Simulation summary

1. orthorhombic K2B5C4N3 in Amm2: r2SCAN+rVV10 V/N 15.1 Å³/atom
2. tetragonal LiNd2I3 in I4/mmm: DFT (r2SCAN) enthalpy of formation -1.16 eV per atom
3. rhombohedral Ca2Ag17 in R-3m: DFT (r2SCAN) B0 84 GPa
4. orthorhombic Ca4Ni3O10 in Pbca: DFT (r2SCAN) V/N 10.6 Å³/atom
5. orthorhombic KSi3P3 in Pbam: hybrid DFT (HSE06) calculated minimum direct band gap 2.22 eV
6. orthorhombic K2Zn2ThSe3S2 in Cmcm: DFT (r2SCAN) magnetic moment 0.00 μB per atom
7. hexagonal W5B6 in P63/mmc: DFT (r2SCAN) enthalpy of formation -0.01 eV per atom
8. hexagonal Cs2C9(0001) surface in P6/mmm, another cut: r2SCAN+rVV10 surface energy per unit area 0.53 J/m2
9. BaCa2O3 in P-3m1, Na on Ca's site: the study of a defect (r2SCAN, against HSE06's band edges, with one trapped carrier's self-interaction removed) dopant formation energy at mid-gap -0.32 eV
10. cubic Ir2ZnSi in Fm-3m: DFT (r2SCAN) density ρ 15.15 g/cm³, ΔE vs. competing phases 103 meV/atom, cohesive energy (E_coh) 5.53 eV per atom, density of states at the Fermi energy 0.31 per eV per atom
11. Tl2ZnO2 in Ibam: DFT (r2SCAN) density ρ 8.70 g/cm³, ΔE vs. competing phases 190 meV/atom, cohesive energy (E_coh) 3.13 eV per atom
12. La6Rh5 in P-31m: DFT (r2SCAN) density ρ 7.56 g/cm³, ΔE vs. competing phases 2 meV/atom, cohesive energy (E_coh) 5.38 eV per atom, density of states at the Fermi energy 0.44 per eV per atom